We ran r2SCAN on tetragonal Co$_2$OSeI$_2$ (space group P4mm) and found that its magnetization M is 0.48 Bohr magnetons per atom.
When trigonal Sc$_2$InN$_3$ (scandium indium nitride) (space group P$\bar{3}$m1) is calculated with r2SCAN, the calculated energy band gap is 1.44 eV.
When WMoCo6 (space group P-6m2) (-2% uniaxial strain along [0001]) is calculated with PET-OMat-S (machine-learned potential), the E$_{strained}$ − E$_{unstrained}$ is 6.049 meV atom⁻¹ and the uniaxial tensile stress (negative in compression) is -8.536 GPa.
We ran PBEsol on monoclinic ordered Si$_{0.5}$Ge$_{0.5}$ (space group Cm) (+1.5% shear strain between [010] and [001]) and found that its CBM effective mass is 0.27 m_e.